Simulation summary

We ran r2SCAN+U on CoMnTeO₆ [P4₂nm] and found that its Co-projected mean phonon frequency is 239 cm-1, its Mn-projected mean phonon frequency is 326 cm-1, its Te-projected mean phonon frequency is 247 cm-1 and its O-projected mean phonon frequency is 466 cm-1.
When kieserite (MgSO₄·H₂O) is calculated with r²SCAN, the Mg-projected mean phonon frequency is 319 cm-1, the H-projected mean phonon frequency is 1706 cm-1, the S-projected mean phonon frequency is 699 cm-1 and the O-projected mean phonon frequency is 509 cm-1.
When 3R-Lu₂CCl₂ is calculated with r2SCAN+rVV10, the Lu-projected mean phonon frequency is 125 cm-1, the C-projected mean phonon frequency is 471 cm-1 and the Cl-projected mean phonon frequency is 196 cm-1.
We ran r2SCAN+U on LiFeGe₂O₆ [C2/c] and found that its Li-projected mean phonon frequency is 300 cm-1, its Fe-projected mean phonon frequency is 250 cm-1, its Ge-projected mean phonon frequency is 296 cm-1 and its O-projected mean phonon frequency is 477 cm-1.
When Hg3Te2S [Cmc21] is calculated with r2SCAN+rVV10, the ⟨ω_ph⟩ is 103 cm-1, the first-moment Debye temperature is 198 K, the largest phonon band gap is 85 cm-1, the zero-point energy is 19.2 meV atom⁻¹ and the specific isochoric heat capacity c_v at T = 298 K is 0.163 J/g·K.
We ran r²SCAN on alpha-AlH₃ and found that its Al-projected mean phonon frequency is 305 cm-1 and its H-projected mean phonon frequency is 1146 cm-1.
When BiGaTe [Pm] is calculated with r2SCAN+rVV10, the Bi-projected mean phonon frequency is 77 cm-1, the Ga-projected mean phonon frequency is 156 cm-1 and the Te-projected mean phonon frequency is 106 cm-1.
We ran r2SCAN+rVV10 on Cs₄RuO₄ [C2/m] and found that its Cs-projected mean phonon frequency is 72 cm-1, its Ru-projected mean phonon frequency is 199 cm-1 and its O-projected mean phonon frequency is 335 cm-1.
We ran r2SCAN+U on MgMnSbO6 [P-31c] and found that its ⟨ω_ph⟩ is 381 cm-1, its first-moment Debye temperature is 731 K, its largest phonon band gap is 54 cm-1, its zero-point energy is 70.8 meV atom⁻¹ and its specific isochoric heat capacity c_v at T = 298 K is 0.562 J/g·K.
We ran r²SCAN on Cu2Ru3O8 [C2/m] and found that its ⟨ω_ph⟩ is 367 cm-1, its first-moment Debye temperature is 704 K, its largest phonon band gap is 97 cm-1, its zero-point energy is 68.3 meV atom⁻¹ and its specific isochoric heat capacity c_v at T = 298 K is 0.440 J/g·K.
We ran r2SCAN+rVV10 on Gd(NO₃)(OH)₂ [P2₁] and found that its Gd-projected mean phonon frequency is 135 cm-1, its N-projected mean phonon frequency is 947 cm-1, its H-projected mean phonon frequency is 1646 cm-1 and its O-projected mean phonon frequency is 463 cm-1.
We ran r2SCAN+U on CoMnCrO₄ [P4₁22] and found that its ⟨ω_ph⟩ is 379 cm-1, its first-moment Debye temperature is 727 K, its largest phonon band gap is 0 cm-1, its zero-point energy is 70.5 meV atom⁻¹ and its specific isochoric heat capacity c_v at T = 298 K is 0.568 J/g·K.
When TiAsTe [Immm] is calculated with r²SCAN, the ⟨ω_ph⟩ is 175 cm-1, the first-moment Debye temperature is 335 K, the largest phonon band gap is 13 cm-1, the zero-point energy is 32.5 meV atom⁻¹ and the specific isochoric heat capacity c_v at T = 298 K is 0.280 J/g·K.
When HfFeIrGa [F4̄3m] is calculated with r²SCAN, the ⟨ω_ph⟩ is 166 cm-1, the first-moment Debye temperature is 318 K, the largest phonon band gap is 0 cm-1, the zero-point energy is 30.9 meV atom⁻¹ and the specific isochoric heat capacity c_v at T = 298 K is 0.190 J/g·K.
We ran r2SCAN+rVV10 on La5CuBi3 [P63/mcm] and found that its La-projected mean phonon frequency is 88 cm-1, its Cu-projected mean phonon frequency is 93 cm-1 and its Bi-projected mean phonon frequency is 74 cm-1.
When Ba5Nb3O3F20 [P63/m] is calculated with r²SCAN, the Ba-projected mean phonon frequency is 97 cm-1, the Nb-projected mean phonon frequency is 276 cm-1, the O-projected mean phonon frequency is 434 cm-1 and the F-projected mean phonon frequency is 279 cm-1.